First-principles data

PBEsol predicts that Li2TaNbO6 in R-3 (-1% biaxial strain in the (0001) plane) has a relative change in the (0001) interplanar spacing of 0.736 %.